According to r2SCAN ΔSCF, an O atom (neighbours Ga at 1.91 Å (which has 4 O), Zn at 1.98 Å (4 O), Zn at 2.06 Å (4 O), In at 2.27 Å (5 O); 2.33 Å from the defect) at an O vacancy (charge +2; the missing O was bonded to 1 Ga and 2 Zn; nearest metals Zn at 2.2 Å, Ga at 2.3 Å, Zn at 2.5 Å, Zn at 3.1 Å and Ga at 3.7 Å) in amorphous InGaZnO<sub>4</sub> with a low mass density of 5.53 g cm⁻³ (remark: not checked against measurements; a learned potential made the glass; without the cell's charged background, about 0.2 eV higher per unit of positive charge) has an O 1s XPS binding energy shift vs. the mean over O atoms in the defect-free film of 0.97 eV.